Computed values

* Hf2Zr2WC5 (R-3m), biaxial ε∥ = -0.5%, (0001) plane: PBEsol lattice constant a 3.214 Å, lattice constant c 39.79 Å, density 10.96 g/cm³, mean distance to the nearest neighbour 2.264 Å, shortest distance from Zr to its first shell of neighbours 2.304 Å, longest distance from Zr to its first shell of neighbours 2.319 Å
* PtAg2Cu3 (Cm): PBEsol lattice constant a 13.59 Å, lattice constant b 2.765 Å, lattice constant c 4.684 Å, density 11.99 g/cm³, mean distance to the nearest neighbour 2.601 Å, β of the conventional cell 108.9 °
* W2MoSi6 (C2/m), biaxial ε∥ = -0.5%, (001) plane: PBEsol lattice constant a 11.91 Å, lattice constant b 4.507 Å, lattice constant c 4.529 Å, density 8.787 g/cm³, mean distance to the nearest neighbour 2.590 Å, shortest distance from W to its first shell of neighbours 2.595 Å
* Co2PtNi2 (R3m), +3.6% biaxial strain in the (11-20) plane: PBEsol lattice constant a 2.626 Å, lattice constant c 31.65 Å, density 11.67 g/cm³, mean distance to the nearest neighbour 2.489 Å, shortest distance from Ni to its first shell of neighbours 2.503 Å, longest distance from Ni to its first shell of neighbours 2.754 Å
* PbCdSSe (P63mc): PBE lattice constant a 4.184 Å, lattice constant c 15.66 Å, density 6.024 g/cm³, mean distance to the nearest neighbour 2.694 Å, shortest distance from Cd to its first shell of neighbours 2.585 Å, longest distance from Cd to its first shell of neighbours 2.725 Å
* RuCoNi2Si8 (P2/m), at p = 2.5 GPa: PBE lattice constant a 6.717 Å, lattice constant b 3.807 Å, lattice constant c 6.728 Å, density 5.167 g/cm³, mean distance to the nearest neighbour 2.326 Å, shortest distance from Co to its first shell of neighbours 2.286 Å
* RuCuAl4 (P4/mmm): PBEsol lattice constant a 4.265 Å, lattice constant c 5.396 Å, density 4.610 g/cm³, mean distance to the nearest neighbour 2.518 Å
* HfSn3O8 (P-4m2): PBEsol lattice constant a 3.561 Å, lattice constant c 10.69 Å, density 8.121 g/cm³, mean distance to the nearest neighbour 2.037 Å
* β-silicon nitride (P63/m), biaxial ε∥ = -0.8%, (11-20) plane: PBEsol lattice constant a 7.591 Å, lattice constant c 2.887 Å, density 3.212 g/cm³, mean distance to the nearest neighbour 1.730 Å, shortest distance from N to its first shell of neighbours 1.728 Å, longest distance from N to its first shell of neighbours 1.739 Å; vs experiment: unstrained Si3N4 (β, P63/m): a = 7.586, c = 2.902 Å, density 3200 kg/m³
* Ga4SbP3As2 (Cm), biaxial ε∥ = -1%, (001) plane: PBEsol lattice constant a 12.62 Å, lattice constant b 3.909 Å, lattice constant c 10.35 Å, density 4.759 g/cm³, mean distance to the nearest neighbour 2.404 Å, shortest distance from Ga to its first shell of neighbours 2.338 Å
* Ag4PdNiSn2 (Pm): PBEsol lattice constant a 4.857 Å, lattice constant b 4.613 Å, lattice constant c 5.949 Å, density 10.39 g/cm³, mean distance to the nearest neighbour 2.783 Å, β of the conventional cell 90.29 °
* TiMoS3Se (P3m1), +0.75% biaxial strain in the (0001) plane: rev-vdW-DF2 lattice constant a 3.298 Å, lattice constant c 24.52 Å, density 4.587 g/cm³, mean distance to the nearest neighbour 2.447 Å, shortest distance from Mo to its first shell of neighbours 2.427 Å, longest distance from Mo to its first shell of neighbours 2.548 Å